Calculated properties

AgBr (F-43m, cubic), (001) biaxial strain, ε = +0.5% by PBE => electron effective mass m* 0.21 m₀ [measured: unstrained AgBr (Fm-3m): electron mass 0.29 m_e]